Computed values

At the r2SCAN with a full core hole level, an O atom (neighbours In at 2.06 Å (which has 5 O), In at 2.10 Å (5 O), In at 2.12 Å (5 O), Zn at 2.23 Å (5 O)) in InGaZnO4 (amorphous, low density, 5.53 g/cm³) (pristine, quenched model 4, 1 eV broadening, energies calibrated against the measured ZnO peak) (remark: not checked against measurements; a learned potential made the glass) shows an O K-edge absorption cross section at the 1st of 4 peaks of 1.00 Mb, a σ_peak (O K-edge, 2nd of 4 peaks) of 0.82 Mb, an O K-edge XANES peak cross-section (peak 3 of 4) of 0.65 Mb and an oxygen K-edge X-ray absorption cross section at peak 4 of 4 of 0.46 Mb.

According to LAK with a full core hole on r2SCAN geometries, an O atom (neighbours In at 2.08 Å (which has 5 O), In at 2.09 Å (6 O), In at 2.21 Å (5 O); 3.61 Å from the defect) at an O vacancy (charge 0; the missing O was bonded to 3 In; nearest metals In at 1.9 Å, In at 2.4 Å, In at 3.1 Å, In at 3.7 Å and In at 3.8 Å) in amorphous In2O3 (1 eV broadening, energy scale calibrated to ZnO's measured peak) (remark: not checked against measurements; a learned potential made the glass; the structure isn't a minimum in HSE06; it may ionize in a larger cell; includes a lasting rearrangement of the glass) has an O K-edge absorption cross section at the 1st of 3 peaks of 1.05 Mb, a σ_peak (O K-edge, 2nd of 3 peaks) of 0.62 Mb and an O K-edge XANES peak cross-section (peak 3 of 3) of 0.60 Mb.

According to r2SCAN with a full core hole, an O atom (neighbours In at 2.07 Å (which has 6 O), Zn at 2.15 Å (5 O), In at 2.23 Å (6 O), In at 2.34 Å (6 O)) in amorphous In-Ga-Zn oxide (In:Ga:Zn = 5:1:3) (defect-free, quenched sample 2, 1 eV broadening, energy scale calibrated to ZnO's measured peak) (remark: not checked against measurements; a learned potential made the glass) has an O K-edge absorption cross section at the 1st of 3 peaks of 0.95 Mb, a σ_peak (O K-edge, 2nd of 3 peaks) of 0.66 Mb and an O K-edge XANES peak cross-section (peak 3 of 3) of 0.68 Mb.

At the r2SCAN with a full core hole level, an O atom (of a hydroxyl; neighbours Zn at 2.12 Å (which has 4 O), Zn at 2.18 Å (4 O), In at 2.22 Å (5 O); H at 0.972 Å; 0.97 Å from the defect) at interstitial H (charge +1; as a hydroxyl; nearest metals Zn at 2.5 Å, Zn at 2.6 Å, In at 2.7 Å, In at 3.0 Å and Zn at 3.3 Å) in amorphous 5:1:6 indium-gallium-zinc oxide (broadening = 1 eV, energy calibrated to expt. ZnO peak) (remark: not checked against measurements; a learned potential made the glass) shows an O K-edge absorption cross section at the 1st of 2 peaks of 1.38 Mb and a σ_peak (O K-edge, 2nd of 2 peaks) of 0.92 Mb.